First-principles data

formula & space group & functional & computed bandgap energy [eV] \\
\hline
W$_{3}$Mo$_{5}$ & C2 & LDA & 0.00 \\